DFT results

We ran hybrid DFT (HSE06) on tetragonal silver tetraiodozincate [I-4] and found that its energy of formation is -0.63 eV per atom.
When tetragonal CsNaCdSnS4 [I-4] is calculated with SCAN, the energy of formation is -0.97 eV per atom.
When Mo2PtNi [Pmm2] is calculated with PET-OMat-S (machine-learned potential), the energy of formation is -0.17 eV per atom.
When L12 VIr3 is calculated with hybrid DFT (HSE06) (remark: doubtful: it includes the strain energy of another functional's geometry), the energy of formation is -0.59 eV per atom.
When hexagonal LaAuZn [P-6m2] is calculated with LAK, the energy of formation is -0.72 eV per atom.
When rhombohedral GeSi8C [R3m] is calculated with DFT-PBEsol, the energy of formation is 0.20 eV per atom.
When trigonal Ba3SrTa2S9 [P-3m1] is calculated with MACE-MPA-0 (machine-learned potential), the energy of formation is -1.53 eV per atom.
We ran LAK on hexagonal TaNi2 [P6/mmm] and found that its energy of formation is -0.04 eV per atom.
We ran PET-OMat-S (machine-learned potential) on monoclinic Na2Te5 [C2/m] and found that its energy of formation is -0.40 eV per atom.
When monoclinic Sr2CaB2O6 [C2/m] is calculated with DFT (r2SCAN), the energy of formation is -3.11 eV per atom.
We ran DFT (r2SCAN) on monoclinic HfSi4C5 [Cm] (remark: doubtful: it includes the strain energy of another functional's geometry) and found that its energy of formation is 0.55 eV per atom.
We ran AM05 on tetragonal VCr7 [I4/mmm] and found that its energy of formation is -0.04 eV per atom.
When trigonal In2Ga3AlP6 [P3m1] is calculated with DFT (LDA) (remark: doubtful: it includes the strain energy of another functional's geometry), the energy of formation is -0.33 eV per atom.
We ran DFT (r2SCAN) on HfSiGe2O8 [Cmmm] and found that its energy of formation is -2.54 eV per atom.
When rhombohedral Ga5N4P [R3m] is calculated with PET-MAD-S 1.6 (machine-learned potential), the energy of formation is -0.48 eV per atom.
We ran RPA@PBEsol on tetragonal WNiIrRh [I-4m2] (remark: doubtful: it includes the strain energy of another functional's geometry) and found that its energy of formation is -0.22 eV per atom.